[ωB97X-D3(BJ)] the gas-phase protolysis MoO2Br2 + CH3SH → MoO2(CH3S)Br + HBr: reacting Mo-Br bond length in reactant 1 = 2.38 Å, Mayer's bond order for the reacting molybdenum-bromine bond in the first-listed reactant = 1.03, Mo partial charge in the first reactant (Hirshfeld scheme) = 0.83 e, length of the hydrogen–sulfur bond that reacts in the second reactant = 1.34 Å, Mayer bond order of the reacting H-S bond in the second reactant = 0.98